Calculated properties

## ordered In₀.₅Ga₀.₅Se (P6₃mc), 2D form, 4 layers thick
PBE+D3(BJ) results
nearest-neighbor distance averaged over all atoms: 2.572 Å
z_max − z_min of the atomic positions: 29.67 Å
mean interlayer spacing ⟨d⟩: 8.182 Å

## SrSi₂, (001)-oriented slab, thickness ≈ 8 Å, Ga substituted for the outermost Si
GGA-PBEsol results
nearest-neighbor distance averaged over all atoms: 2.663 Å
z_max − z_min of the atomic positions: 6.520 Å
nearest-neighbor distance between a substituted site and the rest of the film: 2.411 Å

## InGa₂Te₃, 2D form
r²SCAN results
nearest-neighbor distance averaged over all atoms: 2.612 Å
z_max − z_min of the atomic positions: 5.145 Å
cell parameter a: 7.223 Å
mean separation ⟨d⟩ between gallium and its 4 closest neighbors: 2.640 Å
mean separation ⟨d⟩ between indium and its 4 closest neighbors: 2.792 Å

## (100) CaPd₂Ge₂ surface (I4/mmm), 6.5 Å thick
GGA-PBE results
nearest-neighbor distance averaged over all atoms: 2.606 Å
slab thickness between the outermost nuclei: 4.625 Å
minimum atomic pair distance r_min: 2.443 Å

## (100) tetragonal HfO₂ surface, 5.3 Å thick
r²SCAN results
remark: doubtful
nearest-neighbor distance averaged over all atoms: 2.059 Å

## Zn5S2Se3 (I-4m2), (100) surface, 6.0 Å film
GGA-PBE results
nearest-neighbor distance averaged over all atoms: 2.362 Å
slab thickness between the outermost nuclei: 4.370 Å
minimum atomic pair distance r_min: 2.300 Å

## Pb6S5Se (C2/m), (100) surface, 12.8 Å film
GGA-PBE results
nearest-neighbor distance averaged over all atoms: 2.777 Å
slab thickness between the outermost nuclei: 10.92 Å
minimum atomic pair distance r_min: 2.742 Å

## (001) cristobalite-type GeO₂ surface (P4₁2₁2), 11.0 Å thick
GGA-PBE results
nearest-neighbor distance averaged over all atoms: 1.755 Å
slab thickness between the outermost nuclei: 10.57 Å
minimum atomic pair distance r_min: 1.661 Å

## orthorhombic GeS, 2D form, 2 layers thick
rev-vdW-DF2 results
nearest-neighbor distance averaged over all atoms: 2.436 Å
z_max − z_min of the atomic positions: 7.879 Å
mean interlayer spacing ⟨d⟩: 5.252 Å

## (112̄0) Nb₂MoCN₂ surface (P6̄m2), 8.9 Å thick
GGA-PBE results
nearest-neighbor distance averaged over all atoms: 2.126 Å
slab thickness between the outermost nuclei: 7.327 Å
minimum atomic pair distance r_min: 1.999 Å

## (112̄0) YScInN₃ surface (P3m1), 5.0 Å thick
GGA-PBEsol results
nearest-neighbor distance averaged over all atoms: 2.134 Å
slab thickness between the outermost nuclei: 3.413 Å
minimum atomic pair distance r_min: 2.024 Å

## (001) RhGe surface (Pnma), 6.5 Å thick
GGA-PBE results
nearest-neighbor distance averaged over all atoms: 2.461 Å
slab thickness between the outermost nuclei: 5.448 Å
minimum atomic pair distance r_min: 2.456 Å